First-principles data

BEEF-vdW run on Sn₂Ge₂Si₉C (Cm) (remark: doubtful: it includes the strain energy of another functional's geometry) finished: energy of mixing from Ge4Si9C and Sn4Si9C in the Cm structure = 7.555 meV/atom
HSE06 run on Sn₃GeSi₉C (Cm) finished: energy of mixing from Ge4Si9C and Sn4Si9C in the Cm structure = 7.717 meV/atom